Calculated properties

Compound; Space group; Case; Functional; Remark; Result
Pb2SnS2Te; P-3m1; (10-10) surface, 11.1 Å film; HSE06; doubtful: the cell's symmetry or starting geometry may have kept it from a lower structure; valence band maximum below the vacuum level 5.06 eV
Sc3InCr2O12; Amm2; -; HSE06; doubtful: it includes the strain energy of another functional's geometry; formation energy referenced to the I-42m phases of In2CrO6 and Sc2CrO6 7.532 meV per atom
AlAs2In4P3; Imm2; Vac_P^{0} center (next to 2 Al and 2 In), 30 atoms/cell; PBEsol; doubtful: it relaxed to a cell whose proportions differ from the given one's by over 8%; "total spin magnetic moment of the cell 0.556 Bohr magnetons; highest spin moment of any atom 0.075 Bohr magnetons"
PdTiZn2; F-43m; Cu_Pd center, site fraction 1/8; HSE06; -; N(E) within ~0.4 eV of EF 0.327 states/eV per atom